According to PBEsol, a thin (001)-oriented layer of GeIrLa (about 10 Å thick (on the ordered crystal's own axes)) has a work function Φ of 3.6 eV.
At the r2SCAN level, the (100) surface of CaTi2Ga4 [I4/mmm] (3.4 Å film) shows a work function Φ of 4.5 eV.
At the HISS level, the (111) surface of PdIn2 [Fm-3m] (7.3 Å film) (remark: doubtful) shows a work function Φ of 4.2 eV.
According to PBEsol, the (110) CHf<sub>3</sub>N<sub>4</sub>Zr<sub>2</sub> surface [I4mm, no. 107] (6.8 Å film) has a work function Φ of 2.5 eV.
At the r2SCAN+SOC level, the (100) surface of V7Rh [I4/mmm] (6.3 Å film) shows a work function Φ of 4.8 eV.
According to PBEsol, the (100) CoNi<sub>2</sub>Ta surface [I-4m2, no. 119] (5.4 Å film) has a work function Φ of 4.6 eV.
At the HISS level, the (100) surface of Ag2Cu3 [P4/mmm] (4.2 Å film) shows a work function Φ of 4.2 eV.
According to v2-sregTM, the (11-20) Se<sub>2</sub>SnTa surface [P6<sub>3</sub>/mmc, no. 194] (8.5 Å film) has a work function Φ of 4.3 eV.
According to PBEsol, the (100) surface of LaIrGeN [P4/nmm] (10.1 Å film) has a work function Φ of 3.4 eV.
At the HSEsol level, the (110) surface of Ti5Ru4Al [P4/mmm] (8.7 Å film) shows a work function Φ of 4.8 eV.
At the HSE06 level, the (10-11) Ni<sub>6</sub>W<sub>7</sub> surface [R-3m, no. 166] (4.1 Å film) shows a work function Φ of 4.7 eV.
At the HSE06 level, the (001) surface of Mn2Fe [C2/m] (11.2 Å film) shows a work function Φ of 4.9 eV.
According to PBEsol, the (10-10) LaMgRu surface [P-62m, no. 189] (18.8 Å film) has a work function Φ of 2.9 eV.
At the HISS level, a (110) thin film of Ru3PtGeSi3 (approximately 11 Å thick, with Pb on the outermost Si sites) shows a work function Φ of 4.0 eV.
At the HSE03 level, the (110) CuTa<sub>2</sub>W surface [P4/mmm, no. 123] (4.6 Å film) shows a work function Φ of 4.6 eV.
According to HSE06, the (110) surface of TiPtCuAl [F-43m] (4.3 Å film) has a work function Φ of 4.6 eV.
At the vdW-DF-cx level, the (11-20) Co<sub>2</sub>Cu<sub>3</sub>Ni surface [P3m1, no. 156] (3.7 Å film) shows a work function Φ of 4.4 eV.
At the SCAN+rVV10 level, the (11-20) AlBaGa surface [P-6m2, no. 187] (17.7 Å film) shows a work function Φ of 3.2 eV.
According to PBEsol, the (110) AlCuPdZn surface [F-43m, no. 216] (6.3 Å film) (remark: doubtful: the k-mesh, or the interpolation on it, may be too coarse) has a work function Φ of 4.8 eV.
According to HSE06, the (100) surface plane of YbNi<sub>2</sub>B<sub>2</sub>C (ytterbium nickel borocarbide) [I4/mmm, no. 139] (3.5 Å film) has a work function Φ of 3.9 eV.
At the HSE06 level, the (100) Al<sub>3</sub>As<sub>5</sub>BGa surface [Imm2, no. 44] (5.8 Å film) shows a work function Φ of 5.3 eV.
According to LDA, the (110) Ag<sub>7</sub>Au<sub>2</sub>Ga<sub>2</sub> surface [C2/m, no. 12] (13.9 Å film) has a work function Φ of 4.5 eV.
At the LDA level, the (100) NbRu<sub>3</sub> surface [I4/mmm, no. 139] (7.7 Å film) shows a work function Φ of 4.7 eV.
At the rMS-RPBEl level, the (101) Al<sub>3</sub>Ni<sub>2</sub>Ru surface [P4/mmm, no. 123] (8.4 Å film) shows a work function Φ of 4.3 eV.